1. diffusion of the Ti vacancy along the coincidence interface of C54 TiSi2(001) with Ru(0001), matched at 1:3 surface cells, rotated by 29.9°, Ru strained by 2% and 1.4%, with a the shortest axis and c the longest: r2SCAN (remark: this method missed its lab check; an idealized interface) E$_{seg}$ relative to the same defect in bulk TiSi$_2$ (negative = bound) -1.15 eV
2. diffusion of the Ti self-interstitial along the coincidence interface of C54 TiSi2(001) with bcc Ta(110), matched at 6:15 surface cells, rotated by 10.7°, Ta strained by 1.6% and 0.2%, with a the shortest axis and c the longest: RPBE (remark: the same calculation in r2SCAN missed its lab check; an idealized interface) E$_{seg}$ relative to the same defect in bulk TiSi$_2$ (negative = bound) -3.03 eV
3. diffusion of the Ti vacancy along the coincidence interface of C54 TiSi2(001) with Si-terminated 3C-SiC(111), lattice-matched with 3:7 surface cells at a relative rotation of 10.7°, SiC lattice strained 1.6% and 1%, lattice parameters ordered a < b < c: PBEsol (remark: the same calculation in r2SCAN missed its lab check; an idealized interface; may depend on the cell's width) E$_{seg}$ relative to the same defect in bulk TiSi$_2$ (negative = bound) -1.99 eV
4. diffusion of the Si vacancy along the coherent interface of C54 TiSi2(001) with O-terminated α-quartz SiO2(0001), matched at 1:1 surface cells, rotated by 0.1°, SiO2 strained by -2.9% and -3.4%, with a the shortest axis and c the longest: RPBE (remark: the same calculation in r2SCAN missed its lab check; an idealized interface) E$_{seg}$ relative to the same defect in bulk TiSi$_2$ (negative = bound) -2.43 eV